| Compound | Space group | Method | Remark | ΔH_f [eV per atom] |
|---|---|---|---|---|
| PdGaRhO6 | P42nm, No. 102 | r²SCAN | - | -1.00 |
| CuSc2NpO8 | C2/m | r²SCAN | Its Cu is formally divalent, but has no moment here. Opposed spins weren't tried, and may lie lower and have a far wider gap, so this state and its values may be false | -2.65 |
| Tl2W3MoO12 | C2/m, No. 12 | r2SCAN+U | - | -1.98 |
| Hf5RhSb2 | I4/mcm | r²SCAN | - | -0.61 |